Calculated properties

Within DFT-LDA, Sn3As4 (P-43m) (remark: without LO-TO splitting) is found to have a highest zone-center phonon frequency of 228 cm-1.
Ni1 Si2 Ti2 (P4/mbm, No. 127) was studied in SevenNet-0 (machine-learned potential) (remark: without LO-TO splitting), where its highest zone-center phonon frequency equals 451 cm-1.
Within HSE06@PBE, As1 S3 Tl3 (R3m, No. 160) (under biaxial strain of -1.6% in the (0001) plane) is found to have a theoretical smallest direct gap of 1.264 eV.
Within HSE06 hybrid DFT, Li1 Na2 P1 Se4 (I-4, No. 82) is found to have a theoretical band gap of 2.5 eV.
Al1 Mn2 Sn1 (P4/mmm, No. 123) was studied in optB86b-vdW, where its volume equals 15 Å³/atom.
Within AM05, P2 Sc1 Zr1 (P4/mmm, No. 123) is found to have a density of states within about 0.2 eV of the Fermi level of 0.350 states/eV per atom and a mean Fermi velocity of 6.891 10⁵ m/s.
Within GFN1-xTB (tight binding), Hf1 Ir7 (Fm-3m, No. 225) is found to have a shear modulus (Hill average) of 92.32 GPa, a Young's modulus (Hill average) of 232.6 GPa, an elastic constant C11 of 256.6 GPa, an elastic constant C12 of 114.0 GPa, an elastic constant C44 of 109.8 GPa and a Poisson's ratio (Hill average) of 0.260.
Within DFT (PBEsol), B1 Ga1 Mn1 (Cmmm, No. 65) is found to have a formation energy of -0.4 eV/atom.
Within r2SCAN meta-GGA, Ge1 Li2 Ra1 Se4 (I-42m, No. 121) (-0.8% [100] uniaxial strain) is found to have a theoretical smallest direct gap of 1.865 eV.
Ga1 P1 Pd2 Sr1 (I4mm, No. 107) was studied in SevenNet-l3i5 (machine-learned potential), where its volume equals 19 Å³/atom.
B1 Pt4 (R-3m, No. 166) was studied in HSE06 hybrid DFT (remark: doubtful: it includes the strain energy of another functional's geometry), where its formation energy equals -0.2 eV/atom.
Within DFT (PBEsol), SnGe5Se12 (C2) (+2% uniaxial strain along [100], other dimensions held) is found to have an energy relative to the unstrained cell of 1.095 meV/atom and a uniaxial stress, positive in tension of 0.681 GPa.
Cu3 Sb1 Te4 (I-42m, No. 121) was studied in MS-B86bl, where its density of states within about 0.2 eV of the Fermi level equals 0.323 states/eV per atom.
C1 Hf6 (P-31m, No. 162) was studied in HSE12s, where its density of states within about 0.2 eV of the Fermi level equals 0.430 states/eV per atom.
Within SOGGA, Cd3Hg2Se3Te2 (R3m) (at 4 GPa) is found to have a density of states within about 0.2 eV of the Fermi level of 0.357 states/eV per atom.
Bi3 La1 Mo4 N12 (C2, No. 5) was studied in DFT (PBEsol), where its theoretical smallest direct gap equals 1.169 eV.
Within DFT (PBEsol), Ir3 Y2 Zr1 (P4/mmm, No. 123) is found to have a formation energy of -0.8 eV/atom.
Within PET-OMat-S (machine-learned potential), Al1 Fe2 (P-3m1, No. 164) is found to have a shear modulus (Hill average) of 73.70 GPa, a Young's modulus (Hill average) of 186.5 GPa, an elastic constant C11 of 271.2 GPa, an elastic constant C12 of 86.04 GPa, an elastic constant C13 of 41.02 GPa and an elastic constant C33 of 312.7 GPa.
Within r2SCAN meta-GGA, Ir1 Ta4 Zn3 (Pmmm, No. 47) is found to have a theoretical band gap of 0.0 eV.
Within r2SCAN+rVV10, Mn2 Nb1 Ni1 O6 (P1, No. 1) is found to have a volume of 11 Å³/atom.
Within r2SCAN+D3(BJ), At1 C1 N1 (R3m, No. 160) (remark: doubtful) is found to have a mean electron effective mass of 0.89 m_e.
Ga1 In1 Se1 Te1 (P-6m2, No. 187) was studied in optB88-vdW, where its formation energy equals -0.4 eV/atom.
Within DFT (PBEsol), F1 H11 Sc4 (Cm, No. 8) is found to have a bulk modulus of 103 GPa.
Ga1 Pt6 Ta1 (P4/mmm, No. 123) was studied in DFT (PBEsol), where its density of states within about 0.2 eV of the Fermi level equals 0.215 states/eV per atom, its shear modulus (Hill average) equals 99.32 GPa, its Young's modulus (Hill average) equals 264.6 GPa, its elastic constant C11 equals 371.0 GPa, its elastic constant C12 equals 215.1 GPa and its elastic constant C13 equals 209.2 GPa.